First-principles data

TiCu2S3 (C2/m) by r²SCAN shifted to the HSE06 gap -> refractive index at 589 nm (along b) 3.76, refractive index at 589 nm (at 24° from a) 3.96, refractive index at 589 nm (at 20° from c) 4.22